Within Stillinger-Weber (force field), an ultrathin sheet of MoSeTe (biaxial in-plane strain ε = +2.4%) is found to have a strain energy of 13.59 meV atom⁻¹ and a mean in-plane 2D stress (positive = tensile) of 2.522 N/m.

sinoite (Si2N2O) (+1.5% isotropic strain within the (010) plane) was studied in PET-OMat-S+D3(BJ) (machine-learned potential), where its strain energy equals 5.126 meV atom⁻¹ and its mean in-plane normal stress in the tension-positive convention equals 4.705 GPa.

ordered Mg0.5Zn0.5O [No. 156] (+1% isotropic strain within the (11-20) plane) was studied in rigid-ion Morse (force field), where its strain energy equals 1.055 meV atom⁻¹ and its mean in-plane normal stress in the tension-positive convention equals 1.455 GPa.

Within DFT (PBEsol), an ultrathin sheet of SnPtSe4 (biaxial in-plane strain ε = -1.2%) is found to have a strain energy of 3.460 meV atom⁻¹ and a mean in-plane 2D stress (positive = tensile) of -1.087 N/m.

Hf3ZrSi4S4 [I4mm] (+0.8% biaxial strain in the (100) plane) was studied in CHGNet 0.3.0+D3(BJ) (machine-learned potential), where its strain energy equals 1.835 meV atom⁻¹ and its mean in-plane normal stress in the tension-positive convention equals 2.130 GPa.

Within rigid-ion Morse (force field), ordered Ba0.5Sr0.5TiO3 [No. 44] (+0.75% isotropic strain within the (001) plane) (remark: doubtful) is found to have a strain energy of 1.510 meV atom⁻¹ and a mean in-plane normal stress in the tension-positive convention of 2.546 GPa.

Within r2SCAN meta-GGA, KYS2 [R-3m] (+3% biaxial strain in the (0001) plane) is found to have a strain energy of 15.05 meV atom⁻¹ and a mean in-plane normal stress in the tension-positive convention of 2.995 GPa.

Within MACE-MPA-0 (machine-learned potential), ZrTiV2N4 [P2/m] (+2.4% biaxial strain in the (001) plane) is found to have a strain energy of 11.46 meV atom⁻¹ and a mean in-plane normal stress in the tension-positive convention of 7.717 GPa.

Within EAM (force field), NiCuAl [No. 156] (+1.2% isotropic strain within the (10-10) plane) is found to have a strain energy of 1.243 meV atom⁻¹ and a mean in-plane normal stress in the tension-positive convention of 1.272 GPa.

ordered Zn0.5Hg0.5S0.5Se0.5 [No. 25] (-1.5% isotropic strain within the (001) plane) was studied in SCAN, where its strain energy equals 1.831 meV atom⁻¹ and its mean in-plane normal stress in the tension-positive convention equals -0.749 GPa.

ordered ZnSe0.8Te0.2 [No. 119] (-1% isotropic strain within the (100) plane) was studied in DFT (PBE), where its strain energy equals 1.770 meV atom⁻¹ and its mean in-plane normal stress in the tension-positive convention equals -1.059 GPa.

Within Stillinger-Weber (force field), ordered ZnS0.6Se0.4 [No. 160] (applied [0001]–[1-100] shear of +3%) is found to have a strain energy of 1.913 meV atom⁻¹ and a tangential stress of 0.982 GPa.

Within r²SCAN+rVV10, t-Se (-1% isotropic strain within the (0001) plane) is found to have a strain energy of 0.543 meV atom⁻¹ and a mean in-plane normal stress in the tension-positive convention of -0.222 GPa.

Within DFT (PBE), WFeCo2P2 [No. 26] (-4.5% isotropic strain within the (001) plane) (remark: doubtful) is found to have a strain energy of 59.54 meV atom⁻¹.

Within SevenNet-l3i5 (machine-learned potential), BaHfZn2 [No. 123] (+1% [110] uniaxial strain) (remark: doubtful: it relaxed to a cell whose proportions differ from the given one's by over 8%) is found to have a strain energy of 0.630 meV atom⁻¹ and a uniaxial stress σ (positive in tension) of 0.817 GPa.

Within PET-MAD-S 1.6+D3(BJ) (machine-learned potential), ordered Ga0.2Al0.8As [No. 44] (+1% strain along [001], no Poisson relaxation) is found to have a strain energy of 0.755 meV atom⁻¹ and a uniaxial stress σ (positive in tension) of 1.048 GPa.

Nb4As3P [C2] (+1.6% biaxial strain in the (010) plane, other dimensions held) was studied in PET-MAD-S 1.6+D3(BJ) (machine-learned potential), where its strain energy equals 10.66 meV atom⁻¹ and its mean in-plane normal stress in the tension-positive convention equals 6.190 GPa.

Within rigid-ion Morse (force field), MgNiCr4O8 [No. 216] (+3.6% isotropic strain within the (111) plane) is found to have a strain energy of 26.76 meV atom⁻¹ and a mean in-plane normal stress in the tension-positive convention of 10.82 GPa.

Au2CuSn3 [No. 164] (-0.75% [0001] uniaxial strain) was studied in PET-OMat-S (machine-learned potential), where its strain energy equals 0.403 meV atom⁻¹ and its uniaxial stress σ (positive in tension) equals -0.746 GPa.

Within DFT-LDA, ordered YSc0.5In0.5N2 [No. 10] (-1.5% isotropic strain within the (010) plane) is found to have a strain energy of 7.290 meV atom⁻¹ and a mean in-plane normal stress in the tension-positive convention of -6.221 GPa.

Within PET-OMat-S (machine-learned potential), La2Ru3Pt3B4 [P6/mmm] (-3% biaxial strain in the (10-10) plane) is found to have a strain energy of 27.71 meV atom⁻¹ and a mean in-plane normal stress in the tension-positive convention of -11.06 GPa.

Pb3SnTe4 [P4/mmm] (-2.4% biaxial strain in the (001) plane) was studied in PET-OMAD-S (machine-learned potential), where its strain energy equals 15.93 meV atom⁻¹ and its mean in-plane normal stress in the tension-positive convention equals -3.426 GPa.

Within CHGNet 0.3.0 (machine-learned potential), VNbSe4 [No. 65] (+2% isotropic strain within the (001) plane) is found to have a strain energy of 6.940 meV atom⁻¹ and a mean in-plane normal stress in the tension-positive convention of 2.191 GPa.

Within PET-MAD-S 1.6 (machine-learned potential), B20 CoSi [No. 198] (-4.5% [110] uniaxial strain) is found to have a strain energy of 22.59 meV atom⁻¹ and a uniaxial stress σ (positive in tension) of -15.80 GPa.